low-density amorphous InGaZnO₄ (5.53 g/cm³), O atom (bonded to 1 In, 1 Ga and 1 Zn; 3.43 Å from the defect) at interstitial H (charge -1; as H on metal; nearest metals Zn at 1.7 Å, Zn at 1.7 Å, Ga at 3.3 Å, Zn at 3.5 Å and In at 3.7 Å) / HSE06 on r2SCAN geometries (remark: such values missed their lab check; a learned potential made the glass; usually not the lowest form at this charge) / ¹⁷O quadrupolar coupling constant C_Q: 5.02 MHz